According to DFT (r2SCAN), an O atom (bonded to 1 In and 2 Ga; 3.58 Å from the defect) at interstitial H (charge +1; as a hydroxyl; nearest metals In at 2.6 Å, Zn at 2.6 Å, Ga at 2.7 Å, In at 2.8 Å and Zn at 2.8 Å) in amorphous InGaZnO4 with a low mass density of 5.24 g cm⁻³ (remark: such values missed their lab check; a learned potential made the glass) has a quadrupole coupling C_Q of ¹⁷O of 4.43 MHz and a field-gradient asymmetry η of 0.17.